First-principles data

According to LDA, Zr2N2S (P63/mmc) (-3% uniaxial strain along [1-100]) has a lowest Γ-point phonon frequency excluding acoustic modes (imaginary reported as negative) of 71.73 1/cm, an average electronic part of the relative permittivity of 9.882 and a zero-frequency electronic refractive index (directional average) of 3.144.
At the GFN1-xTB (tight binding) level, omega-columbium (P6/mmm) shows a lowest Γ-point phonon frequency excluding acoustic modes (imaginary reported as negative) of -115.9 1/cm.
At the PET-OMat-S (machine-learned potential) level, Ca2PbHfO6 (I4/m) shows a lowest Γ-point phonon frequency excluding acoustic modes (imaginary reported as negative) of -180.3 1/cm.
According to PET-MAD-S 1.6 (machine-learned potential), ordered Hg0.5Zn0.5S (P3m1) (+1.6% [0001] uniaxial strain, lateral dimensions fixed) has a lowest Γ-point phonon frequency excluding acoustic modes (imaginary reported as negative) of 39.53 1/cm.
According to PBE, ordered Ge0.25Si0.75 (P3m1) has a lowest Γ-point phonon frequency excluding acoustic modes (imaginary reported as negative) of 87.68 1/cm.
At the non-SCC DFTB (tight binding) level, beta-trisilicon tetranitride (+2.4% equibiaxial strain in (0001)) shows a lowest Γ-point phonon frequency excluding acoustic modes (imaginary reported as negative) of 149.9 1/cm.
At the MACE-MPA-0 (machine-learned potential) level, InAgNi2Sb (P3m1) shows a lowest Γ-point phonon frequency excluding acoustic modes (imaginary reported as negative) of 77.86 1/cm.
At the MACE-MPA-0 (machine-learned potential) level, CdO (F-43m) (-1% biaxial strain in the (110) plane) shows a lowest Γ-point phonon frequency excluding acoustic modes (imaginary reported as negative) of 310.5 1/cm.
According to EAM (force field), AgCo (P-6m2) has a lowest Γ-point phonon frequency excluding acoustic modes (imaginary reported as negative) of 107.3 1/cm.
At the r2SCAN level, MnP-type nickel monosilicide (Pnma) (-1.2% [001] uniaxial strain) shows a lowest Γ-point phonon frequency excluding acoustic modes (imaginary reported as negative) of 159.4 1/cm.
According to PBEsol, Ga2La (P6/mmm) (-1.5% equibiaxial strain in (0001)) has a lowest Γ-point phonon frequency excluding acoustic modes (imaginary reported as negative) of 49.98 1/cm.
At the rev-vdW-DF2 level, Ga2Cd2O5 (P-3m1) (under an applied pressure of 2 GPa) shows a lowest Γ-point phonon frequency excluding acoustic modes (imaginary reported as negative) of 42.45 1/cm.
At the SevenNet-0+D3(BJ) (machine-learned potential) level, WSeTe (P-3m1) (+2% biaxial strain in the (0001) plane, other dimensions held) shows a lowest Γ-point phonon frequency excluding acoustic modes (imaginary reported as negative) of 14.60 1/cm.
At the GFN1-xTB (tight binding) level, PbGe7 (Pmm2) shows a lowest Γ-point phonon frequency excluding acoustic modes (imaginary reported as negative) of 32.21 1/cm.
According to PET-OMat-S (machine-learned potential), FeSe (iron monoselenide) (P6_3/mmc) (under an applied pressure of 3 GPa) has a lowest Γ-point phonon frequency excluding acoustic modes (imaginary reported as negative) of 108.8 1/cm.
According to PET-OMAD-S (machine-learned potential), Hf2Zr3TiN6 (P3m1) has a lowest Γ-point phonon frequency excluding acoustic modes (imaginary reported as negative) of 78.11 1/cm.